Calculated properties

At the r2SCAN+rVV10 level, the band of the skeletal bend at N bonded to two C and Hf (mixed with the skeletal bend at Hf bonded to two N and two O; one mode per cell) at the reacting site before the step (O)2Hf(NEtMe)2* + H2O → (O)2Hf(NEtMe)(OH)* + HNEtMe (earlier: Hf(NEtMe)4 binds at O-H and loses NEtMe as HNEtMe, then the grafted group loses NEtMe as HNEtMe to another O-H) on a-SiO$_2$ surface at a coverage of 4.1 OH/nm² (supercell cross-section 1.5 nm²) (remark: one small patch, and a learned potential made the glass) shows an assigned motion's contribution to the vibrational band of 41 %.

At the r2SCAN+rVV10 level, the band of the antisymmetric Si-N stretch of NH bonded to two Si (the lower in wavenumber of 2 such; one mode per cell) at the reacting site after the step N-H* + Si(nPr)Cl3 → N-Si(nPr)Cl2* + HCl on (0001) face of beta-Si$_3$N$_4$ carrying 6.0 NH$_2$ sites and 6.0 NH sites per nm² (supercell cross-section 1.5 nm²) (remark: the product may have lower forms; less sure, as it couples to atoms that were held) shows an assigned motion's contribution to the vibrational band of 77 %.